harmonic transition-state theory on r2SCAN+rVV10//rev-vdW-DF2 run on splitting of CHCHCCH(O)CH2CHCC* into co-products CHCHCCHO* and CH2CHCC* on the (100) face of rhodium (remark: the same calculation in rev-vdW-DF2 missed its lab check on barriers) finished: log10 k_fwd (s⁻¹) at 200 °C = 6.5, log10 k_fwd (s⁻¹) at 300 °C = 7.8, log10 k_fwd (s⁻¹) at 400 °C = 8.8, lg(k_rev/s⁻¹) at 300 °C, site-normalised, unit coverages = -2.9
harmonic transition-state theory on optB88-vdW//rev-vdW-DF2 run on Ir–ring bond cleavage in adsorbed Ir(cyclo[C(CH2CH2)CHCHCHCH]) on Ir(100), giving Ir* and cyclo[C(CH2CH2)CHCHCHCH]* (remark: the same calculation in rev-vdW-DF2 missed its lab check on barriers; an adsorbate's ring lies on the surface, and has nearly left its metal; the surface itself rearranges; the barrier may be far too high, as the path may not begin at the reactant's lowest pose; only an estimate, as no saddle converged) finished: log10 k_fwd (s⁻¹) at 200 °C = 6.0, log10 k_fwd (s⁻¹) at 300 °C = 7.1, log10 k_fwd (s⁻¹) at 400 °C = 7.9